TiZr2HfO8 (Pm) ((001)-plane biaxial strain: -1.2%) was studied in PET-MAD-S 1.6 (machine-learned potential), where its average volume per atom equals 11 Å^3/atom.
Within GGA-PBEsol, PbHfSr2O6 (Fm-3m) is found to have a ρ_calc of 7.594 g/cm^3, a mean nearest-neighbour distance of 2.224 angstrom, a unit-cell parameter a of 8.314 angstrom and an average nearest-neighbor distance at the 6-coordinate Pb site of 2.122 angstrom.